Si0.5Ge0.5(100), with OH on each dimer's Si and H on its Ge, on alternate sides of the row, C atom (in C5H13AlO; bonded to 3 H and C; one of 2 alike) of reacted AlMe2(OiPr) (turned into C5H14AlO2 (with OH from the slab, on Si)), coverage 0.82 per nm²
functional: HSE06 ΔSCF on r2SCAN+rVV10 geometries
remark: not checked against measurements; one random arrangement of the alloy; other products may be lower
C 1s ΔBE relative to C bound to 3 H and C in gas-phase DMAI: -1.32 eV